Simulation summary

Formula  Symmetry  Theory  E_f [eV/atom]
LaPdH4  #63  GGA-PBEsol  -0.6